First-principles data

When Hf(NO3)4 adsorbed on a full inhibitor layer of acetylacetone (enol) (bound by Hacac → C5H7O2* + ½ H2; 2.7 per nm²), less one molecule per cell, on bare copper(111) (1.48 nm² surface unit cell) is calculated with r2SCAN+rVV10, the minimum O(molecule)–Cu(surface) distance is 1.98 Å, the precursor Hf height relative to the top of the undisturbed layer (highest heavy atom) is 0.3 Å and the total Bader charge of the adsorbed molecule is -1.63 e.